DFT results

| compound | system | theory | remark | mean initial-state chemical shift in O 1s binding energy with respect to the same sites in the defect-free host [eV] |
|---|---|---|---|---|
| amorphous In-Ga-O with In:Ga = 3:1 | 12 non-hydroxyl O atoms (those within 4 Å of the defect) at interstitial H (charge +1; as a hydroxyl; nearest metals Ga at 2.5 Å, In at 2.6 Å, In at 2.9 Å, In at 3.0 Å and In at 3.1 Å) | DFT-r2SCAN | not checked against measurements; a learned potential made the glass; without the cell's charged background, about 0.2 eV higher per unit of positive charge | 0.12 |
| amorphous In-Ga-Zn oxide (In:Ga:Zn = 5:1:3) | 13 O atoms (those within 4 Å of the defect) at an O vacancy holding one H (charge -1; as H on metal; the missing O was bonded to 3 In and 1 Zn; nearest metals In at 2.0 Å, In at 2.0 Å, Zn at 2.3 Å, In at 2.5 Å and In at 3.7 Å) | DFT-r2SCAN | not checked against measurements; a learned potential made the glass; it may ionize in a larger cell; metals trap two of the electrons, and in HSE06 such forms are almost never as stable as charge +1; without the cell's charged background, about 0.2 eV higher per unit of positive charge | -0.09 |
| underdense amorphous InGaZnO4 of density 5.24 g/cm³ | 15 O atoms (those within 4 Å of the defect) at an O vacancy with one H 3.1 Å away (charge -1; as H on metal; the missing O was bonded to 1 In, 2 Ga and 1 Zn; the metals nearest to the vacant site are Zn at 1.6 Å, In at 2.0 Å, Ga at 2.3 Å, In at 3.2 Å and Ga at 3.4 Å) | DFT-r2SCAN | not checked against measurements; a learned potential made the glass; it may ionize in a larger cell; metals trap two of the electrons, and in HSE06 such forms are almost never as stable as charge +1; without the cell's charged background, about 0.2 eV higher per unit of positive charge | -0.11 |
| amorphous Ga-Zn-O with Ga:Zn = 1:5 | 13 O atoms (those within 4 Å of the defect) at an O vacancy holding two H (charge 0; as two H on metals; the missing O was bonded to 2 Ga and 1 Zn; nearest metals Ga at 1.8 Å, Zn at 2.0 Å, Ga at 2.8 Å, Zn at 3.2 Å and Zn at 3.3 Å) | DFT-r2SCAN | not checked against measurements; a learned potential made the glass; includes a lasting rearrangement of the glass | 0.10 |
| amorphous-phase In2O3 | 13 O atoms (those within 4 Å of the defect) at an O vacancy holding one H (charge +1; as H on metal; the missing O was bonded to 4 In; nearest metals In at 2.0 Å, In at 2.4 Å, In at 2.5 Å, In at 2.6 Å and In at 3.4 Å) | DFT-r2SCAN | not checked against measurements; a learned potential made the glass; without the cell's charged background, about 0.2 eV higher per unit of positive charge | 0.08 |
| amorphous In-Ga-Zn oxide (In:Ga:Zn = 1:3:2) | 12 O atoms (those within 4 Å of the defect) at an O vacancy (charge +2; the missing O was bonded to 2 Ga and 1 Zn; nearest metals Ga at 1.9 Å, Zn at 2.1 Å, Ga at 2.6 Å, Ga at 3.2 Å and Zn at 3.3 Å) | DFT-r2SCAN | not checked against measurements; a learned potential made the glass; without the cell's charged background, about 0.2 eV higher per unit of positive charge | 0.06 |
| amorphous In-Ga-Zn oxide (In:Ga:Zn = 2:1:3) | 13 O atoms (those within 4 Å of the defect) at an O vacancy holding one H (charge -1; as H on metal; the missing O was bonded to 1 In and 3 Zn; nearest metals Zn at 2.0 Å, Zn at 2.2 Å, In at 2.2 Å, Zn at 2.4 Å and Zn at 3.2 Å) | DFT-r2SCAN | not checked against measurements; a learned potential made the glass; it may ionize in a larger cell; metals trap two of the electrons, and in HSE06 such forms are almost never as stable as charge +1; without the cell's charged background, about 0.2 eV higher per unit of positive charge | 0.12 |
| amorphous In-Zn-O with In:Zn = 1:5 | 9 O atoms (those within 4 Å of the defect) at an O vacancy (charge 0; the missing O was bonded to 1 In and 3 Zn; nearest metals Zn at 1.3 Å, Zn at 1.5 Å, Zn at 2.1 Å, In at 2.6 Å and In at 3.4 Å) | DFT-r2SCAN | not checked against measurements; a learned potential made the glass; includes a lasting rearrangement of the glass | 0.11 |
| amorphous InGaZnO_x (In/Ga/Zn molar ratio 5/1/6) | 12 O atoms (those within 4 Å of the defect) at an O vacancy (charge +2; the missing O was bonded to 2 In and 2 Zn; nearest metals Zn at 2.1 Å, In at 2.2 Å, In at 2.6 Å, Zn at 2.8 Å and Zn at 3.1 Å) | DFT-r2SCAN | not checked against measurements; a learned potential made the glass; without the cell's charged background, about 0.2 eV higher per unit of positive charge | 0.35 |
| amorphous In-Ga-O with In:Ga = 1:5 | 14 non-hydroxyl O atoms (those within 4 Å of the defect) at interstitial H (charge -1; as a hydroxyl; nearest metals Ga at 2.3 Å, Ga at 2.5 Å, Ga at 2.6 Å, Ga at 2.7 Å and Ga at 2.7 Å) | DFT-r2SCAN | not checked against measurements; a learned potential made the glass; metals trap two of the electrons, and in HSE06 such forms are almost never as stable as charge +1; includes a lasting rearrangement of the glass; without the cell's charged background, about 0.2 eV higher per unit of positive charge | -0.20 |
| amorphous In-Ga-O with In:Ga = 1:2 | 12 non-hydroxyl O atoms (those within 4 Å of the defect) at interstitial H (charge -1; as a hydroxyl; nearest metals Ga at 2.4 Å, Ga at 2.4 Å, Ga at 2.5 Å, Ga at 2.7 Å and In at 2.9 Å) | DFT-r2SCAN | not checked against measurements; a learned potential made the glass; metals trap two of the electrons, and in HSE06 such forms are almost never as stable as charge +1; includes a lasting rearrangement of the glass; without the cell's charged background, about 0.2 eV higher per unit of positive charge | 0.07 |
| amorphous InGaZnO_x (In/Ga/Zn molar ratio 1/1/4) | 13 non-hydroxyl O atoms (those within 4 Å of the defect) at interstitial H (charge +1; as a hydroxyl; nearest metals Zn at 2.3 Å, Ga at 2.6 Å, Ga at 2.7 Å, In at 2.9 Å and Zn at 2.9 Å) | DFT-r2SCAN | not checked against measurements; a learned potential made the glass; without the cell's charged background, about 0.2 eV higher per unit of positive charge | 0.10 |
| amorphous InGaZnO_x (In/Ga/Zn molar ratio 10/1/1) | 14 non-hydroxyl O atoms (those within 4 Å of the defect) at interstitial H (charge +1; as a hydroxyl; nearest metals In at 2.6 Å, In at 2.6 Å, Zn at 2.7 Å, In at 2.8 Å and In at 3.3 Å) | DFT-r2SCAN | not checked against measurements; a learned potential made the glass; without the cell's charged background, about 0.2 eV higher per unit of positive charge | 0.07 |
| amorphous In-Ga-Zn oxide (In:Ga:Zn = 2:3:1) | 16 O atoms (those within 4 Å of the defect) at an O vacancy holding two H (charge 0; as two H on metals; the missing O was bonded to 1 In and 2 Ga; nearest metals In at 1.9 Å, Ga at 2.0 Å, Ga at 2.5 Å, Ga at 3.2 Å and Ga at 3.6 Å) | DFT-r2SCAN | not checked against measurements; a learned potential made the glass; includes a lasting rearrangement of the glass | 0.02 |